DFT results

RhCo₃Sc₄ [#47] was studied in DFT-r2SCAN, where its net magnetization equals 0.0 μ_B/atom. Within r²SCAN+U+rVV10, CrCo₃O₈ [#12] is found to have a band gap pressure coefficient of -7.7 meV/GPa, a theoretical ∂Eg/∂(ln V) of 0.37 eV, a theoretical rate of change of the minimum vertical gap with the natural logarithm of volume of 0.09 eV, a d ln M/d ln V of 0.17 and a bulk modulus B of 47.8 GPa.